Computed values

wurtzite indium(III) arsenide was studied in r2SCAN meta-GGA, where its K$_0$ equals 57 GPa. In experiments on InAs (cubic, F-43m), the bulk modulus is 58 GPa.